crystal & theory & remark & reaction energy (each species adsorbed separately) [eV] \\
\hline
cyclo[CH(SiCl)CHCHCHCH](ads) → cyclo[CH(Si)CHCHCHCH](ads) + Cl(ads) on the mixed Ru/Si-terminated (110) surface of CsCl-structured RuSi & optB88-vdW//rev-vdW-DF2 & not checked against measurements & 0.89 \\